Simulation summary

formula	symmetry	case	functional	remark	result
CaMo$_{2}$O$_{6}$	#12	-	r2SCAN	-	reciprocal of the direction-averaged inverse hole effective mass 2.134 m₀; largest local spin magnetic moment μ$_{spin}$ 0.842 Bohr magnetons
In$_{2}$Ga$_{4}$TeS$_{3}$Se$_{2}$	#8	-	r²SCAN+D3(BJ)	-	reciprocal of the direction-averaged inverse hole effective mass 0.837 m₀; mixing enthalpy with respect to Cm InGa$_{2}$Te$_{2}$Se and Cm InGa$_{2}$S$_{2}$Se 11.75 meV atom⁻¹
SbTeSe	#12	-	mTASK	doubtful	reciprocal of the direction-averaged inverse hole effective mass 0.402 m₀
palmierite-type K$_{2}$PbMo$_{2}$O$_{8}$	-	-	GAM	-	reciprocal of the direction-averaged inverse hole effective mass 1.178 m₀
Hf$_{2}$S$_{3}$Se	#6	ultrathin sheet, 2L	MGGAC	-	reciprocal of the direction-averaged inverse hole effective mass 0.276 m₀
YMoN$_{3}$	#40	-	PBEsol	-	reciprocal of the direction-averaged inverse hole effective mass 0.829 m₀; arithmetic mean of the Voigt and Reuss shear moduli 62.14 GPa; E$_{VRH}$ 161.7 GPa; Poisson's ratio (Hill) 0.301; longitudinal sound velocity v$_{l}$ (polycrystalline) 6.449 km s⁻¹
Sn$_{3}$S$_{4}$Se$_{2}$	#146	ultrathin sheet, 2L	rVV10	-	reciprocal of the direction-averaged inverse hole effective mass 0.521 m₀
RbMgAgTe$_{2}$	#119	-	PBEsol	doubtful	reciprocal of the direction-averaged inverse hole effective mass 0.881 m₀